Simulation summary

## rocksalt CaO, no spin
r²SCAN+rVV10 results
energy of formation: -3.28 eV per atom
expt.: CaO (lime, Fm-3m): formation enthalpy -3.2911 eV/atom (298 K, calorimetry)